4H-carborundum [#186], Agᵢ by HSE06 → dNN(Ag–C) at q = +2 1.93 angstrom, dNN(Ag–C) at q = +1 1.95 angstrom